Computed values

GaAl7N8 (space group Cm), molybdenum interstitial (Mo_i), ordered alloy by DFT (r2SCAN) (remark: the spin is unsure; a lower state may be missing) -> unpaired electrons (charge +3) 3, unpaired electrons (charge +2) 2, unpaired electrons (charge +1) 1, unpaired electrons (charge 0) 0.0, unpaired electrons (charge -1) 1, unpaired electrons (charge -2) 0.0
Cr_Mo + H adatom pair in a suspended 2H-MoS2 monolayer by hybrid DFT (HSE06) (remark: such sites, shapes and spins missed their lab check) -> Bader charge of the Cr atom (charge 0) 1.21 e, distance from the H atom to its nearest neighbour, S (charge 0) 1.35 Å, height of the H atom above the sheet's outer atomic plane (charge 0) 1.11 Å, Bader charge of the H atom (charge 0) 0.03 e, net spin moment (charge -1) 2 μB, distance from the Cr atom to its nearest neighbour, S (charge -1) 2.27 Å
Au monomer at an A step, the kind with square microfacets, on Au(111) by r2SCAN+rVV10 (remark: this method missed its lab check on metal adatoms) -> adsorption energy at the step's foot, from the free atom (negative if bound) -3.627 eV
interstitial H in amorphous In-Zn oxide (In:Zn = 1:5), 150-atom sample no. 4 by hybrid DFT (HSE06) (remark: a learned potential made the glass; the activation energy is too high, to judge by measurements) -> long-range migration barrier from the deepest site (charge +1) 1.12 eV
[Fe(H2O)6]³⁺(aq), octahedral sextet, five unpaired electrons by ωB97M-V/SMD//B3LYP-D4 with no outer waters -> intrinsic atomic orbital charge on Fe 2.03 e, mean intrinsic atomic orbital charge per water ligand 0.16 e, intrinsic atomic orbital charge on the most positive H 0.460 e, spin population on Fe 4.42
*CHCHCHC → *CCHCHC + *H over Ni(111) by rev-vdW-DF2 (remark: not checked against measurements) -> reaction energy (each species adsorbed separately) -0.07 eV
Σ59 (553)[1-10] symmetric tilt grain boundary in rock-salt TiC by r2SCAN + Landauer transport (remark: this method missed its lab check on pure metals' clean boundaries; may not be converged) -> specific resistance 14.3 fΩ m², mean electron reflection probability 82.5 %, Landauer conductance per area 0.05783 ×10¹⁵ S/m²
unsupported (110) nanosheet comprising 4 cationic layers of orthorhombic Pca21-Hf0.5Zr0.5O2, [001] polar axis, Hf and Zr on alternating atomic planes, pristine surfaces by r2SCAN+rVV10 (remark: not checked against measurements) -> effective coordination number in cation layer 1 (counted from the surface, mean of both faces) 5.3, effective coordination number in cation layer 2 (counted from the surface, mean of both faces) 6.6
aqueous cleavage of the Si-O bond of Si(CH3)3-OSi(OH)3 (a cluster model of a silylated oxide or low-k film) by H3PO4 with H3O⁺, direct mechanism with no adduct intermediate, 3 additional explicit waters, preformed etchant complex at 1 mol/L by ωB97M-V/SMD//B3LYP-D4 (remark: this method missed its lab check) -> electronic energy of the reactant complex relative to the separated reactants -55.8 kJ/mol, electronic energy of the transition state relative to the separated reactants (Si-O forms, Si-O breaks and 2 H transfers) 26.7 kJ/mol, electronic energy of the product complex relative to the separated reactants -54.0 kJ/mol
non-crystalline Ga-Zn oxide of metal composition Ga:Zn = 1:2, O atom (neighbours Ga at 1.85 Å (which has 3 O), Ga at 1.85 Å (4 O), Zn at 2.02 Å (4 O); 5.17 Å from the defect) at an O vacancy holding one H (charge 0; as H on metal; the missing O was bonded to 2 Ga and 2 Zn; nearest metals Ga at 1.8 Å, Zn at 2.6 Å, Zn at 2.8 Å, Zn at 3.3 Å and Ga at 3.4 Å) by LAK on r2SCAN geometries (remark: a learned potential made the glass; this form is never the stable one in HSE06) -> net s spin on the atom (in its PAW sphere) 0.004 electrons, net p spin on the atom (in its PAW sphere) 0.060 electrons
gaseous MoCpMe(CO)3 by PBE0-D3(BJ) -> shortest Mo-C distance (centre to ligand) 1.971 Å, longest Mo-C distance (centre to ligand) 2.376 Å, intrinsic atomic orbital charge on the central Mo 0.58 e, Bader charge on the central Mo 1.39 e
interstitial H near the interface of a-SiO2 on a-InGaZnO4 (interface model 2), site in a-SiO2 at 0.4 Å from interface no. 2, bound to 1 O in the +1 state and to 1 Zn in the -1 state by DFT (r2SCAN) (remark: one site in one model; the H stays a proton, with its electrons on the stack's own atoms; its depth differs with its charge; the same calculation in HSE06 missed its lab check) -> effective correlation energy U (charge 0) -2.33 eV
the aqueous cleavage of the Si-H bond of Si(GeH3)F2-H (a cluster model of SiGe) by F⁻, 3 further explicit waters, etchant at 1 mol/L, associative path by LC-ωPBE-D3(BJ)/SMD//B3LYP-D4 (remark: this method missed its lab check) -> Gibbs energy of the fourth transition state relative to the separated reactants (Si-H breaks and 3 H transfers, 25 °C) 76.2 kJ/mol, Gibbs energy of the product complex relative to the separated reactants (25 °C) -95.2 kJ/mol
[Ga(H2O)6]^3+ + C2H3N4^- <=> [Ga(C2H4N4)(OH)(H2O)4]^2+ + H2O (aqueous), ligand, in any protonation state: 3-amino-1,2,4-triazole by PBE0-D3(BJ)/SMD//B3LYP-D4 with no outer waters (remark: the same calculation in ωB97M-V/SMD missed its lab check; the method's mean absolute error on like measurements is 8.8 log units) -> log10 of the binding constant at 25 °C 25.9
Al-terminated Al3Ti(110) slab with one Hf atom substituted for Al in its uppermost atomic plane by rev-vdW-DF2 -> height of Hf above the clean surface's top atoms 0.20 Å, displacement of Hf from the lattice site 0.20 Å, distance from Hf to the nearest Al 2.80 Å, distance from Hf to the nearest Ti 2.91 Å, Bader charge of Hf 0.34 e, largest displacement of a host atom 0.11 Å
wet-etch step in which H2SO4 in water breaks the Si-O bond of the SiO2 cluster model SiF3-OSiH3, associative mechanism, not the lowest pathway located, 3 additional explicit waters, preformed etchant complex at 1 mol/L by LC-ωPBE-D3(BJ)/SMD//B3LYP-D4 (remark: this method missed its lab check) -> Gibbs energy barrier at 25 °C (largest rise from the reactants or any minimum reached first) 69.0 kJ/mol